Computed values

With LDA, we obtain for h-ScN (P63/mmc) a G_VRH of 73.49 GPa, an aggregate Young's modulus Y (VRH) of 194.3 GPa and a Hill-averaged Poisson ratio of 0.322.
Calculations on tetragonal CuKN2Ti (P-4m2) (+0.5% biaxial strain in the (001) plane) with LDA yield a softest optical mode frequency at q = 0 (negative if unstable) of 100.2 cm^-1.
Calculations on an atomically thin sheet of GaIn2Sb3Te9 with LDA (remark: doubtful) yield an EA of 4.6 eV.
With r2SCAN+rVV10, we obtain for WC-type vanadium mononitride (P-6m2) (remark: doubtful) a density of states N(E) averaged over approximately EF ± 0.2 eV of 0.119 states/eV per atom.
With SevenNet-0 (machine-learned potential), we obtain for orthorhombic copper(II) selenate (Cmcm) (+1.5% uniaxial strain along [100], other dimensions held) a strain energy of 1.028 meV per atom and a uniaxial normal stress (compression negative) of 1.682 GPa.
Calculations on monoclinic C2N4Nb3Ta3 (Cm) (+2% biaxial strain in the (001) plane) with PBEsol yield a density of states N(E) averaged over approximately EF ± 0.4 eV of 0.339 states/eV per atom, a strain energy of 15.91 meV per atom and a direction-averaged in-plane stress σip (positive for tension) of 11.73 GPa.
Calculations on Li5GaN2Te (P4/mmm) with LDA yield a cell volume per atom of 15 A^3/atom.
With PBE, we obtain for hexagonal GaLi2 (P63/mmc) (on the lattice of Ti2Ga) a theoretical energy band gap of 0.0 eV.
Calculations on rhombohedral AlGaInS6Sc (R3) with PBE0 yield a theoretical lowest direct band-gap energy E_dir of 3.446 eV.
With PET-OMAD-S (machine-learned potential), we obtain for tetragonal MoRu2Ti (P4/mmm) (+3% uniaxial strain along [001]) a cell volume per atom of 14 A^3/atom.
With MACE-MPA-0 (machine-learned potential), we obtain for tetragonal FeRuTa2 (P4/mmm) a ΔEf of -0.3 eV/atom.
With PBEsol, we obtain for SrCaTi2O6 (I-42m) (+4.5% shear strain between [100] and [001]) (remark: doubtful) a hole effective mass mh* harmonically averaged over directions of 2.220 m₀.